With SevenNet-0 (machine-learned potential), we obtain for the neutral Va(Co) defect in VCoSi (I-4m2) (under -1% of biaxial strain in the (001) plane (on the ordered crystal's own axes), 24-atom cell, from the pure elements) an E_f of 1.0 eV.